With r2SCAN+rVV10, we obtain for BCl₃ on an initially clean (110) surface of IrO₂ (coverage 0.83 per nm², intact) (remark: the thin slab distorts; at best metastable, as a reacted form is lower in r2SCAN+rVV10) a length of the shortest adsorbate-to-surface Cl-Ir bond of 2.34 Å, a length of the shortest adsorbate-to-surface B-O bond of 1.52 Å and a maximum change in B–Cl bond length upon adsorption of 0.199 Å.